DFT results

| crystal | space group | system | theory | remark | result | measured |
|---|---|---|---|---|---|---|
| Al$_3$Ga$_3$P$_4$As$_2$ | P3m1, No. 156 | - | PBEsol | - | elastic stiffness coefficient c$_{13}$ 40.09 GPa; elastic stiffness coefficient c$_{33}$ 161.5 GPa; elastic stiffness coefficient c$_{44}$ 40.64 GPa; VRH Poisson's ratio 0.257; empirically estimated Vickers hardness 7.006 GPa; polycrystalline longitudinal sound velocity 6.196 km s⁻¹ | - |
| ScRu2Sb2 | I4/mmm | - | RPA@r²SCAN | - | E$_{form}$ -0.21 eV atom⁻¹ | - |
| In$_2$MgSiN$_4$ | I-42m, No. 121 | +1.6% biaxial strain in the (001) plane | r²SCAN | - | hole effective mass (harmonic mean over directions) 0.910 m₀; E$_{strained}$ − E$_{unstrained}$ 3.204 meV atom⁻¹; mean biaxial stress (tension positive) 2.533 GPa | - |
| PbCaTe$_2$ | P4/mmm, No. 123 | - | PET-MAD-S 1.6 (machine-learned potential) | - | volume per atom 33.8 Å³ per atom | - |
| LaClAt$_2$ | R3m, No. 160 | - | DSH | - | calculated band-gap energy 3.40 eV | - |
| Al$_7$Ni$_5$ | Amm2, No. 38 | - | EAM (force field) | doubtful: it relaxed to a cell whose proportions differ from the given one's by over 8% | min. optical phonon freq. at Γ (imag. as negative) 70.53 cm^-1 | - |
| Ga$_4$BP$_4$Sb | R3m, No. 160 | - | MACE-MPA-0 (machine-learned potential) | - | G$_H$ 29.68 GPa; E$_{VRH}$ 78.63 GPa; elastic stiffness coefficient c$_{11}$ 103.9 GPa; elastic stiffness coefficient c$_{12}$ 47.44 GPa; elastic stiffness coefficient c$_{13}$ 58.51 GPa; elastic stiffness coefficient c$_{33}$ 151.8 GPa | - |
| ordered LiTaSe$_{0.5}$Te$_{1.5}$ | P3m1, No. 156 | at 1 GPa | HSE06 | - | CBM effective mass 0.40 m₀ | - |
| ordered Hf$_{0.5}$Zr$_{0.5}$O$_2$ | Pc, No. 7 | - | SevenNet-0 (machine-learned potential) | - | volume per atom 11.5 Å³ per atom | - |
| Hf3TaCu4 | P4/mmm | - | r²SCAN | - | density of states within about 0.2 eV of the Fermi energy 1.149 states/eV per atom | - |
| TaCo2Al5 | I4/mmm | at 3 GPa | HISS+SOC | - | volume per atom 13.0 Å³ per atom | - |
| B2 AlIr | Pm-3m, No. 221 | - | WC | - | volume per atom 13.5 Å³ per atom | - |
| Zn$_2$Cd$_4$S$_3$Te$_3$ | Cm, No. 8 | -0.5% biaxial strain in the (001) plane | HSE06 | - | calculated E$_g$^dir 1.006 eV; E$_{strained}$ − E$_{unstrained}$ 0.559 meV atom⁻¹; mean biaxial stress (tension positive) -0.483 GPa | - |
| ordered Zr$_{1.5}$Ti$_{1.5}$CN$_2$ | Pmm2, No. 25 | -1.2% uniaxial strain along [010] | OFR2 | - | density of states within about 0.4 eV of the Fermi energy 0.335 states/eV per atom | - |
| ZnHg$_2$BeTe$_4$ | R3m, No. 160 | - | MACE-MPA-0 (machine-learned potential) | - | bulk modulus K 42 GPa | - |
| Ti$_2$Si$_5$C$_7$ | R3m, No. 160 | -1.5% biaxial strain in the (0001) plane | r²SCAN | - | calculated band-gap energy 1.11 eV | - |
| greenockite (cadmium(II) sulfide) | - | +2% biaxial strain in the (10-10) plane | PBEsol | - | hole effective mass (harmonic mean over directions) 0.313 m₀; E$_{strained}$ − E$_{unstrained}$ 4.558 meV atom⁻¹; mean biaxial stress (tension positive) 1.621 GPa | unstrained CdS (P63mc): hole mass 0.8 m_e (300 K) |
| RuTi$_3$ | P4/mmm, No. 123 | - | RPA@PBEsol | doubtful: it includes the strain energy of another functional's geometry | E$_{form}$ -0.33 eV atom⁻¹ | - |
| HfTaVN3 | P3m1 | on the lattice of HfTaNbN3 | WC | - | calculated band-gap energy 0.00 eV | - |
| molybdenum diphosphide | Cmc2$_1$, No. 36 | - | optB88-vdW | doubtful: it includes the strain energy of another functional's geometry | relative energy E$_{rel}$ (reference: C2/m structure) -38.70 meV atom⁻¹ | - |
| FeGa3 | P42/mnm | +1.5% uniaxial strain along [100] | ωB97X | - | calculated band-gap energy 4.84 eV | - |
| CdPb$_3$Se$_4$ | Amm2, No. 38 | at 2 GPa | evGW0@PBEsol | - | strong-absorption onset (α = 10 μm⁻¹) 1.779 eV; R at 589 nm 48.63 %; refractive index n (λ = 589 nm) 5.131; refractive index n (λ = 193 nm) 1.122; absorption index k at 193 nm 1.958 | - |
| ordered W$_{0.625}$Mo$_{0.375}$ | P4/mmm, No. 123 | - | PBEsol | doubtful | density of states within about 0.2 eV of the Fermi energy 0.456 states/eV per atom | - |
| Ag$_2$PbC$_2$O$_6$ | P-3, No. 147 | - | SCAN | doubtful | hole effective mass (harmonic mean over directions) 4.248 m₀ | - |